{"formula": "WMo2", "sg": "Fmmm", "case": "+1.2% shear deformation between [100] and [001]", "xc": "PET-OMat-S (machine-learned potential)", "energy difference ΔE with respect to the unstrained lattice [meV/atom]": 0.768, "σ_shear [GPa]": 1.290}
{"formula": "ordered NiGe0.5Si0.5", "sg": "P21/m", "case": "(001) plane strained biaxially by +1.2%", "xc": "MACE-MPA-0 (machine-learned potential)", "energy difference ΔE with respect to the unstrained lattice [meV/atom]": 2.363, "mean biaxial stress (tension positive) [GPa]": 2.407}
{"formula": "CoNiCu2", "sg": "Imm2", "case": "uniaxial ε_[001] = +3%, ε⊥ = 0", "xc": "SevenNet-0 (machine-learned potential)", "energy difference ΔE with respect to the unstrained lattice [meV/atom]": 7.162, "uniaxial stress (tension positive) [GPa]": 6.551}
{"formula": "WS2", "sg": "P63/mmc", "case": "(0001) plane strained biaxially by -1.5%", "xc": "GFN1-xTB (tight binding)", "energy difference ΔE with respect to the unstrained lattice [meV/atom]": 5.930, "mean biaxial stress (tension positive) [GPa]": -3.805}